methyl-terminated amorphous SiO2 with residual OH (2.8 Si-CH3 and 1.4 OH per nm²), a model of SiOCH, tris(acetylacetonato)iridium adsorbed on a full inhibitor layer of (dimethylamino)trimethylsilane (bound by SiMe3(NMe2) + H* → SiC3H9* + C2H7N; 0.7 per nm²), supercell area of 1.45 nm² / transition-state theory on r²SCAN+rVV10 (remark: not checked against measurements; crowded by its periodic images; one patch of a glass that a learned potential made; the slab may have a lower form; with estimated vibrations) / Arrhenius activation energy for molecular desorption (250 °C) 0.87 eV / log10 of the prefactor of molecular desorption in s⁻¹ at 250 °C 18.9 / common logarithm of k_des in s⁻¹ for the molecularly adsorbed species leaving intact at 150 °C 8.5 / common logarithm of k_des in s⁻¹ for the molecularly adsorbed species leaving intact at 250 °C 10.5 / common logarithm of k_des in s⁻¹ for the molecularly adsorbed species leaving intact at 350 °C 11.8
clean Ru(0001), bis(diethylamino)silane adsorbed on a full inhibitor layer of (dimethylamino)trimethylsilane (bound by SiMe3(NMe2) → SiC5H14N* + ½ H2; 1.9 per nm²), less one molecule per cell,, supercell area of 1.57 nm² / transition-state theory on r²SCAN+rVV10 (remark: not checked against measurements; the inhibitors move aside, over an unknown barrier; with estimated vibrations) / Arrhenius activation energy for molecular desorption (250 °C) 3.89 eV / log10 of the prefactor of molecular desorption in s⁻¹ at 250 °C 20.5 / common logarithm of k_des in s⁻¹ for the molecularly adsorbed species leaving intact at 150 °C -25.8 / common logarithm of k_des in s⁻¹ for the molecularly adsorbed species leaving intact at 250 °C -16.9 / common logarithm of k_des in s⁻¹ for the molecularly adsorbed species leaving intact at 350 °C -10.9